With rev-vdW-DF2, we obtain for the band of the Si-N stretch of NH2 bonded to Si (one mode per cell) at the reacting site before the step N-H* + SiMe3(NMe2) → N-SiMe3* + HNMe2 on α-cristobalite SiO2(101) with 4.9 NH2 per nm² (1.6 nm² cell) (remark: such values missed their lab check in r2SCAN+rVV10; one of several forms of this termination) a harmonic vibrational frequency of 860 cm-1.
Calculations on the band of the bend of CH bonded to two C and Ru (the 6th highest in wavenumber of 7 such; 2 modes per cell) at the reacting site after the step Ru(chd)(CO)3 → Ru(chd)(CO)2* + CO (chd = 1,3-cyclohexadiene) on β-Si3N4(0001) with NH2 and NH coverages of 6.0 and 6.0 nm⁻² (cell area 1.5 nm²) with r2SCAN+rVV10 (remark: such values missed their lab check in r2SCAN+rVV10; the product may have lower forms) yield an intensity-weighted band centre (harmonic) of 928 cm-1 and a harmonic wavenumber with deuterium substituted for hydrogen of 714 cm-1.
Calculations on the band of the O-H stretch of hydrogen-bonded OH bonded to In and Zn (one mode per cell) at the reacting site before the step O-H* + AlMe3 → O-AlMe2* + CH4 on amorphous InGaZnO4 with 6.9 OH/nm² (cell area 1.2 nm²) with r2SCAN+rVV10 (remark: such values missed their lab check in r2SCAN+rVV10; one small patch, and a learned potential made the glass) yield a harmonic vibrational frequency of 3684 cm-1 and a harmonic wavenumber with deuterium substituted for hydrogen of 2683 cm-1.